Simulation summary

Crystal; System; Functional; Remark; Isotropic ¹⁷O HFCC [MHz]; Anisotropic part b of the ¹⁷O hyperfine interaction (A∥ = a_iso + 2b) [MHz]
monoclinic hafnium oxide; Y_Hf–Ta_Hf pair, charge -1, spin 1/2, about C1 symmetry, nucleus: O with 3 Hf at 2.11 to 2.28 Å and 1 Ta at 2.21 Å, 2.21 Å from the atom with the most spin; r2SCAN on HSE06 geometries; in a test radical the isotropic part was over 25% off the all-electron value; -3.37; -3.79